Computed values

According to r2SCAN, Ta2Nb3W (Cmmm) has a hyperbolic window width of 0.00 eV and a mean imaginary part of the interband dielectric function from 800 to 2500 nm of 17. According to r2SCAN, Ba3Hg10In (Immm) has a hyperbolic window width of 0.00 eV and a mean imaginary part of the interband dielectric function from 800 to 2500 nm of 48. At the r2SCAN level, Y3C5 (P4/mmm) shows a hyperbolic window width of 0.07 eV and a mean imaginary part of the interband dielectric function from 800 to 2500 nm of 13. According to r2SCAN, Au5SnSi (P4/mmm) has a hyperbolic window width of 0.00 eV and a mean imaginary part of the interband dielectric function from 800 to 2500 nm of 38. At the r2SCAN level, KTl3(CO3)4 (R32) shows a hyperbolic window width of 0.00 eV and a mean imaginary part of the interband dielectric function from 800 to 2500 nm of 2.5. At the r2SCAN level, Sc6Pt5Ag (Immm) shows a hyperbolic window width of 0.00 eV and a mean imaginary part of the interband dielectric function from 800 to 2500 nm of 21. According to r2SCAN, YNi5Sn2 (Immm) has a hyperbolic window width of 0.00 eV and a mean imaginary part of the interband dielectric function from 800 to 2500 nm of 46. According to r2SCAN, Ca2Rh3Sb (R-3m) has a hyperbolic window width of 0.00 eV and a mean imaginary part of the interband dielectric function from 800 to 2500 nm of 41. According to r2SCAN, Sc3Sn5 (Fddd) has a hyperbolic window width of 0.00 eV and a mean imaginary part of the interband dielectric function from 800 to 2500 nm of 46. At the r2SCAN level, MnRh3Al2 (P4/mmm) shows a hyperbolic window width of 0.00 eV and a mean imaginary part of the interband dielectric function from 800 to 2500 nm of 33. At the r2SCAN level, Mg6Zn5Al (Cmmm) shows a hyperbolic window width of 0.00 eV and a mean imaginary part of the interband dielectric function from 800 to 2500 nm of 56. At the r2SCAN level, Ni2RhGa3 (P4/mmm) shows a hyperbolic window width of 0.00 eV and a mean imaginary part of the interband dielectric function from 800 to 2500 nm of 27. At the r2SCAN level, YPtCuSn2 (I-4m2) shows a hyperbolic window width of 0.00 eV and a mean imaginary part of the interband dielectric function from 800 to 2500 nm of 20. At the r2SCAN level, Ba2AgGa7 (P-4m2) shows a hyperbolic window width of 0.00 eV and a mean imaginary part of the interband dielectric function from 800 to 2500 nm of 32. According to r2SCAN, YSc2Mg (P4/mmm) has a hyperbolic window width of 0.00 eV and a mean imaginary part of the interband dielectric function from 800 to 2500 nm of 33. According to r2SCAN, ScNi9Al2 (P4/mmm) has a hyperbolic window width of 0.00 eV and a mean imaginary part of the interband dielectric function from 800 to 2500 nm of 49.